Computed values

## AlInB4SbAs5 (space group Cm)
PBEsol results
remark: doubtful: the cell and its end members may not have kept one structure
mixing enthalpy with respect to Cm Al2B4SbAs5 and Cm In2B4SbAs5: 32.13 meV per atom

## Hg3ZrSe2Br6 (space group No. 14), substitutional Al on the Hg site (site 1 of 2), 16.7% Al-doped
r²SCAN results
calculated largest E_g near the Fermi energy: 1.997 eV
calculated energy gap between occupied and unoccupied states: 0.169 eV